Simulation summary

crystal	case	method	remark	E(0/-1) − E_v, 1L-WSe2 [eV]
W on Hf's site near the interface of amorphous HfO2 on monolayer WSe2	2.7 Å into the amorphous HfO2 from interface 1, at a site bonded to 7 O	r²SCAN+rVV10	one site in one model; one charge is only metastable; the glass itself may hold the carrier; includes a wider rearrangement of the stack; not converged with the cell's size; the same calculation in HSE06 missed its lab check	1.82